At the BLYP level, Y2AuAg (Amm2) (remark: doubtful: it includes the strain energy of another functional's geometry) shows a formation energy of -0.69 eV/atom.
According to SCAN, Ba₂TlTaO₆ (No. 225) has a formation energy of -2.70 eV/atom.
At the MACE-MPA-0 (machine-learned potential) level, NiAs-type chromium(II) selenide (No. 194) (remark: not the ground state) shows a formation energy of -0.29 eV/atom.
At the DFT-PBEsol level, Cd₂Zn₂S₃Se (No. 160) shows a formation energy of -0.68 eV/atom.
According to DFT (LDA), Hg3ZnSe2Te2 (Amm2) (remark: doubtful: it includes the strain energy of another functional's geometry) has a formation energy of -0.23 eV/atom.
At the DFT-PBEsol level, FrNa₂I₂Br (No. 8) shows a formation energy of -1.52 eV/atom.
At the DFT-HSE06 level, BaSrSnO₄ (No. 63) shows a formation energy of -2.40 eV/atom.
At the DFT-HSE06 level, ordered W₀.₅Mo₀.₅ (No. 65) (remark: doubtful: it includes the strain energy of another functional's geometry) shows a formation energy of 0.00 eV/atom.
At the HSE06+D3(BJ) level, In₂Sb₂TeSe₅ (No. 6) shows a formation energy of -0.40 eV/atom.
At the DFT-HSE06 level, AlB2-type ScZn₂ shows a formation energy of -0.38 eV/atom.
At the rVV10 level, Sb2OSe2 (C2/m) shows a formation energy of -0.63 eV/atom.
At the AM05 level, ordered SrSi₁.₅Ge₀.₅ (No. 25) shows a formation energy of -0.37 eV/atom.
At the SOGGA level, Sr₂TiGeO₆ (No. 225) shows a formation energy of -2.81 eV/atom.
According to DFT-PBEsol, Cd₂Zn₄SeTe₅ (No. 156) has a formation energy of -0.40 eV/atom.
According to PET-OMat-S (machine-learned potential), PbGe7 (Pmm2) has a formation energy of 0.09 eV/atom.
At the PET-MAD-S 1.6 (machine-learned potential) level, TaNbRu₃ (No. 63) shows a formation energy of -0.30 eV/atom.